First-principles data

According to r2SCAN+rVV10, the initially bare hexagonal La2O3(0001) surface with 2 F in place of each of 1.7 O per nm² (surface unit cell of 1.20 nm²) has a shift of the vacuum level from the unmodified surface, relative to the potential deep in the slab of 0.22 eV.
At the RPBE//r2SCAN+rVV10 level, fluorinated monoclinic ZrO2(001), with 7.5 bridging F per nm², after replacing 0.9 O per nm² by 2 F each (1.07 nm² cell) (remark: a rebuilt layer, which a real surface needn't reach) shows a shift of the vacuum level from the unmodified surface, relative to the potential deep in the slab of 0.28 eV.
According to r2SCAN+rVV10, GaN(10-10), with one OH on each top Ga and one H on each top N, after adsorbing 6.1 HCl per nm² (0.99 nm² cell) (remark: a rebuilt layer, which a real surface needn't reach) has a shift of the vacuum level from the unmodified surface, relative to the potential deep in the slab of 1.16 eV.
According to RPBE//r2SCAN+rVV10, originally adsorbate-free Si(111) in the (2×2) adatom/rest-atom reconstruction, with 11.7 F nm⁻² added by adsorption (surface unit cell of 1.53 nm²) (remark: a rebuilt layer, which a real surface needn't reach; r2SCAN+rVV10 missed its lab check on level shifts) has a shift of the vacuum level from the unmodified surface, relative to the potential deep in the slab of 1.55 eV.
According to r2SCAN+rVV10, 14.9 HCl nm⁻² on initially bare 4H-SiC(11-20) (surface unit cell of 1.07 nm²) (remark: a rebuilt layer, which a real surface needn't reach; this method missed its lab check on level shifts) has a shift of the vacuum level from the unmodified surface, relative to the potential deep in the slab of 0.87 eV.